Calculated properties

crystal; theory; ΔEv (film relative to the substrate) [eV]; ΔEc (film relative to the substrate) [eV]
MoTe2(0001) (P63/mmc) covered by Ca4As2O(001) (I4/mmm); r2SCAN+rVV10 with HSE06 band edges; 0.80; 1.45
InGaAs2(100) (P-4m2) [zincblende (110)] covered by ZrO2(100) (P42/nmc); r2SCAN+rVV10 with HSE06 band edges; -3.15; 1.98